Calculated properties

At the r2SCAN level, Sc3GaSe4Te2 in C2 (remark: doubtful: the cell and its end members may not have kept one structure) shows a mixing energy relative to Sc2Se2Te and Ga2Se2Te in the Immm structure of 47.47 meV atom⁻¹.

At the HSE06 level, Ga3ScSe4Te2 in C2 (remark: doubtful: it includes the strain energy of another functional's geometry) shows a mixing energy relative to Sc2Se2Te and Ga2Se2Te in the Immm structure of 56.08 meV atom⁻¹.

According to r2SCAN, GaScSe2Te in Imm2 has a mixing energy relative to Sc2Se2Te and Ga2Se2Te in the Immm structure of 72.74 meV atom⁻¹.